Computed values

| Crystal | Symmetry | Case | Theory | Calculated direct gap Eg,dir [eV] | experiment |
|---|---|---|---|---|---|
| La2Hf2O7 | C2/m | on the lattice of La2Ti2O7 | RS-DDH | 6.154 | - |
| orthorhombic SnO2 (stannic oxide) | Pbca | biaxial ε∥ = +1.5%, (001) plane | LDA | 0.801 | unstrained SnO2 (tetragonal, P42/mnm): band gap 3.6 eV |